DFT results

WMo3S6Te2 in P3m1, #156, iron replacing molybdenum (FeMo) (site 3 of 3), 8.33% Fe
functional: r2SCAN+rVV10
remark: doubtful: the moment doesn't fit the electron count, so bands are partly filled on this k-mesh
theoretical HOMO-LUMO energy gap ΔEHL: 0.000 eV

PdAuO2 in P63/mmc, Cu substituting for Au, 1 in 8
functional: BLYP
electronic DOS in a window of about ±0.4 eV centered on the Fermi energy: 0.573 states/eV per atom